When As at infinite dilution in orthorhombic MoGe$_{2}$ is calculated with DFT-r2SCAN, the As solution energy E$_{sol}$ is -0.20 eV, the ΔH$_{sol}$(As) at saturation is 0.14 eV and the change in supercell volume due to one As atom is 0.4 Å³.
When clinopyroxene CaCoGe$_{2}$O$_{6}$ is calculated with DFT-r2SCAN, the mean atomic volume is 11.9 Å^3/atom.
We ran DFT-r2SCAN on a neutral bismuth vacancy in Sr$_{3}$Pd$_{2}$Bi$_{3}$ (Cmcm) (Bi-rich) and found that its formation enthalpy is 1.65 eV.
When the (110) surface of BeSiAs2 (Pna21) is calculated with r²SCAN+rVV10, the surface energy per unit area is 1.04 J/m^2.
When TbBi$_{2}$O$_{4}$Cl (P4/mmm) is calculated with r²SCAN+D4, the modulus of elasticity in shear is 43 GPa and the Young's modulus is 109 GPa.
When Cu at infinite dilution in Ta$_{4}$AlC$_{3}$ MAX phase is calculated with DFT-r2SCAN, the Cu solution energy E$_{sol}$ is 0.21 eV, the ΔH$_{sol}$(Cu) at saturation is 0.53 eV, the change in supercell volume due to one Cu atom is -2.1 Å³ and the change in heat of solution ΔH$_{sol}$ on going from the elemental reference to saturation is 0.32 eV.
We ran DFT-HSE06 on PbIn$_{2}$O$_{5}$ (Cmcm) and found that its heat of formation is -1.27 eV/atom.
When Gd$_{3}$Co$_{4}$Ge$_{4}$ (I$\bar{4}$3m) is calculated with DFT-r2SCAN, the mean atomic volume is 17.4 Å^3/atom.
We ran r²SCAN+rVV10 on the (102) surface of ZnBeO$_{2}$ (I$\bar{4}$2d) and found that its IP is 6.67 eV.
We ran GW (G0W0@r²SCAN) on HfSnO4 (P2/c) (start: r²SCAN) and found that its calculated E$_{gap}$ is 5.66 eV.
When a neutral sulfur vacancy in In$_{5}$As$_{3}$S$_{3}$ (Pmm2) is calculated with DFT-r2SCAN, the vacancy-induced Δμ$_{tot}$ is 0.00 μ_B.
When kesterite-type Ag$_{2}$ZnGeSe$_{4}$ is calculated with r²SCAN+rVV10, the density is 5.69 g/cc, the decomposition energy ΔE$_{d}$ (compound minus competing phases) is 6 meV per atom and the cohesive energy per atom is 3.24 eV/atom.